First-principles data

HISS+SOC gives CaLaAgSeTe$_2$ (Cmcm) a cell volume per atom of 29.7 Å^3/atom. DFT (r2SCAN) gives SrTa$_2$Si$_2$C (P4/mmm) a cell volume per atom of 17.8 Å^3/atom. rigid-ion Morse (force field) predicts that MgZnO2 (R3m) (-1.5% uniaxial strain along [11-20]) has a cell volume per atom of 11.8 Å^3/atom. DFT (r2SCAN) predicts that RbIF (I4/mmm) has a cell volume per atom of 30.5 Å^3/atom. SOGGA gives MgHg3SeTe3 (R3m) (+1.6% biaxial strain in the (0001) plane) a cell volume per atom of 33.0 Å^3/atom. PET-OMAD-S+D3(BJ) (machine-learned potential) gives CsRb$_2$Au$_3$Sb$_2$ (R$\bar{3}$m) a cell volume per atom of 29.8 Å^3/atom. PET-OMat-S (machine-learned potential) gives HfMnGa (I4mm) a cell volume per atom of 15.5 Å^3/atom. SevenNet-0 (machine-learned potential) predicts that Ba3InO (Pm-3m) has a cell volume per atom of 34.1 Å^3/atom.